ZrN (Fm-3m), Be dissolved, rich limits from the elemental reference phases or the onset of spontaneous vacancy formation, neglecting secondary compound phases by PBEsol on r²SCAN geometries (remark: the same calculation in r2SCAN missed its lab check) → equilibrium activation energy for diffusion by the Zr vacancy mechanism, relative to its most stable site (Zr-rich limit) 7.13 eV, equilibrium activation energy Q for diffusion via N vacancies in the Zr-rich limit, measured from its lowest-energy site 2.92 eV, equilibrium activation energy Q for diffusion via Zr vacancies in the N-rich limit, measured from its lowest-energy site 3.03 eV, equilibrium activation energy for diffusion by the N vacancy mechanism, relative to its most stable site (N-rich limit) 10.71 eV
ZrSi2 (Cmcm), dissolved W, rich limits set by the pure elements or spontaneous vacancies, ignoring other compounds by PBEsol on r²SCAN geometries (remark: the same calculation in r2SCAN missed its lab check; this route is in doubt) → equilibrium activation energy for diffusion by the Zr vacancy mechanism, relative to its most stable site (Zr-rich limit) 9.47 eV, equilibrium activation energy Q for diffusion via Zr vacancies in the Si-rich limit, measured from its lowest-energy site 5.89 eV